Simulation summary

We ran HSE06@PBE on a sheet of InGaSSe (remark: doubtful) and found that its electron affinity is 4.44 eV.
We ran WC on a sheet of Ga4Se3S (remark: doubtful) and found that its electron affinity is 3.87 eV.
When a sheet of SnPtSe4 is calculated with PBE0@PBE, the electron affinity is 4.18 eV.
When a sheet of AgPb4O4Cl (biaxially strained in plane by +1%) is calculated with PBE, the electron affinity is 2.83 eV.
When a sheet of AgBiCl4 is calculated with LDA, the electron affinity is 4.81 eV.
We ran PBE on a sheet of HfSn2S5Se (+1.2% biaxial strain in its plane) and found that its electron affinity is 5.56 eV.
We ran LDA on a sheet of boron nitride and found that its electron affinity is 1.45 eV.
When a sheet of TaNbSe2S2I4 (+1.5% uniaxial strain in its plane, at right angles to a shortest lattice vector) is calculated with HSE06@PBE, the electron affinity is 3.22 eV.